Simulation summary

RhAsF in P3m1, no. 156, pressure: 2 GPa by vdW-DF-cx → density of states within about 0.2 eV of the Fermi level 0.843 states/eV per atom, mean Fermi velocity 2.421 10⁵ m/s
rock-salt vanadium nitride in Fm-3m, no. 225 by SCAN → density of states within about 0.2 eV of the Fermi level 0.802 states/eV per atom, mean Fermi velocity 4.383 10⁵ m/s